HgCd2ZnSb4 (Pc)
functional: HSE06
calculated bandgap energy: 0.30 eV

iron trigallide (No. 136)
functional: r²SCAN
calculated bandgap energy: 0.61 eV

Ta2Ba3O5N2 (No. 36)
functional: r2SCANh
calculated bandgap energy: 2.52 eV

BeZn3Si2O8 (No. 5)
functional: HSE06
calculated bandgap energy: 4.97 eV